Calculated properties

1. MnNi4Si (C2/m): r2SCAN formation energy from the elements -0.3 eV/atom
2. tetragonal Ti$_{2}$AuGa (P4/mmm): r2SCAN average interband ε₂ between 800 and 2500 nm 31